Compound  Symmetry  Case  Theory  Remark  Maximum zone-center phonon frequency (no LO-TO splitting) [cm^-1]
Pb2SrCs2Se2S2  C2/m  -  GGA-PBEsol  without LO-TO splitting  259
KNS3  R3m  -  PET-MAD-S 1.6 (machine-learned potential)  without LO-TO splitting  832
Cu5Pd  Cmmm  -  GGA-PBEsol  without LO-TO splitting  253
beta-molybdenum digermanide  I4/mmm  -0.8% uniaxial strain along [001]  r²SCAN  without LO-TO splitting  271
Y4SbP2Se  P2/m  on the lattice of Y4AsP2Se  r²SCAN  without LO-TO splitting  317
CuScBaTe3  Cmcm  -  PET-MAD-S 1.6 (machine-learned potential)  without LO-TO splitting  220
ScNaTe2  R-3m  -  PET-OMat-S (machine-learned potential)  without LO-TO splitting  235
Pd2Nb  Immm  -  PET-MAD-S 1.6 (machine-learned potential)  without LO-TO splitting  201
FeRuHfSc  F-43m  -  GGA-PBEsol  without LO-TO splitting  260
Bi2LaO4Br  P4/mmm  +1.6% uniaxial strain along [100], other dimensions held  r²SCAN+D3(BJ)-ATM  without LO-TO splitting  507
CuRh2Hf3  P4/mmm  on the lattice of Hf3Co2Cu  HSE  without LO-TO splitting  180
InRhCuHf  F-43m  -  WC  without LO-TO splitting  177